First-principles data

Compound & Symmetry & Method & Remark & Result \\
\hline
rhombohedral Ba$_3$LuYS$_6$ & R-3c, no. 167 & r2SCAN+rVV10 & - & mean Bader charge (Ba) 1.49 e; mean Bader charge (Lu) 1.92 e; mean Bader charge (Y) 2.00 e; mean Bader charge (S) -1.40 e \\
Nb8Fe2PdSb4 & I-42m & r²SCAN & - & electrons per atom (filled shells, Nb 4d) 4.4; band centre from the Fermi level (filled shells, Nb 4d) -2.32 eV; electrons per atom (filled shells, Fe 3d) 6.6; band centre from the Fermi level (filled shells, Fe 3d) -2.91 eV; electrons per atom (filled shells, Pd 4d) 9.4; band centre from the Fermi level (filled shells, Pd 4d) -3.60 eV \\
tetragonal In$_2$AlAs$_3$ & I-4m2, no. 119 & r2SCAN+rVV10 & - & mean Bader charge (In) 0.84 e; mean Bader charge (Al) 2.05 e; mean Bader charge (As) -1.24 e \\
orthorhombic CoGa$_2$ & Cmcm, no. 63 & r²SCAN & - & magnetic moment 0.0 μB/atom \\
triclinic Ba$_6$Ti$_2$Nb$_{10}$Si$_8$O$_{51}$ & P1, no. 1 & r2SCAN shifted to the HSE06 gap & - & refractive index at long wavelengths 1.95; electronic permittivity 3.79; refractive index at 589 nm 2.00; birefringence at long wavelengths 0.057; birefringence at 589 nm 0.062; Abbe number 26 \\
monoclinic Ca$_2$HgCl$_6$ & C2/m, no. 12 & r2SCAN+rVV10 & - & volume 27 Å³/atom \\
SrAuBi2 & Cmcm & r2SCAN+rVV10 & - & interband ε2 (3 eV) 15; interband ε2 (5 eV) 6.1 \\
Cu3NbTe3Se & R3m & r2SCAN+rVV10 & - & shear modulus 25.6 GPa; Young's modulus 63.1 GPa; Poisson ratio 0.23; density 6.23 g/cm³; hydrostatic bulk modulus 39.0 GPa; universal anisotropy index 0.05 \\
monoclinic LiLa(CN$_2$)$_2$ & P2$_1$/m, no. 11 & r²SCAN & - & hole mass (at 8° from the normal to the bc plane) 0.72 m_e; hole mass (along b) 1.8 m_e; hole mass (at 8° from c) 2.5 m_e \\
Mg2Pt9Cu & P4/mmm & r²SCAN & metallic, and in good metals electrons carry most of the heat & bulk over shear modulus 2.71; longitudinal sound speed 4.32 km/s; transverse sound speed 2.15 km/s; mean sound speed 2.41 km/s; Debye temperature 292 K; minimum lattice thermal conductivity 0.79 W/(m K) \\
Ca2NbN3 & Cmc21 & HSE06 & - & calculated band gap 3.9 eV \\
monoclinic SrAgPb$_2$Cl$_8$ & P2/m, no. 10 & r2SCAN+rVV10 & - & colour CIELAB (L*) 40; colour CIELAB (a*) -4; colour CIELAB (b*) 5; colour CIELAB (C*) 6 \\
tetragonal SrPd$_2$AlSn & P4/nmm, no. 129 & r²SCAN & - & states at the Fermi level 0.57 per eV per atom \\
Rb2MnBr4 & I4/mmm & r2SCAN+U+rVV10 & - & mean Bader basin volume (Rb) 29.6 Å³; mean Bader basin volume (Mn) 11.9 Å³; mean Bader basin volume (Br) 39.8 Å³ \\
monoclinic Zn$_2$P$_2$S$_7$ & C2, no. 5 & r²SCAN & - & field gradient Vzz (Zn) -2.60 ×10²¹ V/m²; field gradient's asymmetry (Zn) 0.93; quadrupole coupling size (Zn) 7.67 MHz; highest NQR line (Zn) 2.05 MHz; field gradient Vzz (P) -3.08 ×10²¹ V/m²; field gradient's asymmetry (P) 0.81 \\
LiVO(AsO4) & Pnma & HSE06 & - & sizes of the largest moments within atomic spheres (V) 0.72 μB \\